Computed values

tetragonal TiWCr2N2 in #99, (110) slab, 8.3 Å film / LDA / DOS near EF (about ±0.2 eV) 0.491 states/eV per atom
YZr4N4 in I4/m, (001) surface, 4.5 Å film / mBEEF / DOS near EF (about ±0.2 eV) 0.416 states/eV per atom
monoclinic Si2C (disilicon carbide) in #10, (110) slab, 7.7 Å film / PBEsol / DOS near EF (about ±0.2 eV) 0.191 states/eV per atom
RhPd, (0001) film, about 9 Å thick ({0001} on the underlying hexagonal axes), with Li for the outermost Pd / r2SCAN / DOS near EF (about ±0.2 eV) 0.977 states/eV per atom